Computed values

Q: What does HSE06 give for H6 Li1 Mn1 Rb2 (P-3m1, trigonal) (remark: doubtful: it includes the strain energy of another functional's geometry)?
A: The formation energy per atom is -0.21 eV per atom.

Task: estimate the PBEsol result for Ca3 La1 Pd4 (P4/mmm, tetragonal).
Answer: formation energy per atom -0.65 eV per atom

Q: What does HSE06 give for Mn1 Mo1 Ni6 (P-6m2, hexagonal) (remark: doubtful: the cell isn't fully relaxed)?
A: The formation energy per atom is -0.02 eV per atom.

Q: What does vdW-DF-cx give for Re1 S6 Se2 Ta3 (Imm2, orthorhombic) (remark: doubtful: it includes the strain energy of another functional's geometry)?
A: The formation energy per atom is -1.00 eV per atom.

Task: estimate the HSE06 result for Nb2Co2GaBi (I-42d).
Answer: formation energy per atom -0.10 eV per atom

Q: What does PET-OMat-S (machine-learned potential) give for Cd1 Hg4 S2 Se4 Zn1 (Cm, monoclinic)?
A: The formation energy per atom is -0.34 eV per atom.

Task: estimate the optB88-vdW result for Cu2 Rh2 Zn1 (R-3m, rhombohedral) (remark: doubtful: it includes the strain energy of another functional's geometry).
Answer: formation energy per atom 0.01 eV per atom

Task: estimate the r²SCAN result for Ba4AsI5 (Immm).
Answer: formation energy per atom -2.04 eV per atom

Q: What does HSE06 give for Cu3 Lu1 P2 (P-3m1, trigonal)?
A: The formation energy per atom is -0.65 eV per atom.

Task: estimate the rev-vdW-DF2 result for Ti3Se5Te (R3).
Answer: formation energy per atom -1.08 eV per atom

Q: What does OFR2 give for IrAuCd2In2 (P4/mmm) (remark: doubtful: it includes the strain energy of another functional's geometry)?
A: The formation energy per atom is -0.14 eV per atom.

Task: estimate the SCAN result for Ag1 Bi2 Cu4 Ni1 (Pm, monoclinic) (remark: doubtful: it includes the strain energy of another functional's geometry).
Answer: formation energy per atom 0.19 eV per atom